First-principles data

## Mo(NMe2)4 adsorbed on Si0.5Ge0.5(100)-(2×1), with one H on each dimer atom, molecular adsorption, coverage 0.82 nm⁻²
RPBE-D3//r²SCAN+rVV10 results
remark: not checked against measurements; the gap nearly closes, so it's sensitive to the cell and method; one random arrangement of the alloy
ΔE_ads (negative means binding): -0.70 eV

## gaseous SiH2
ωB97M-V//PBE0-D3(BJ) results
multiplicity (2S + 1) of the ground state: 1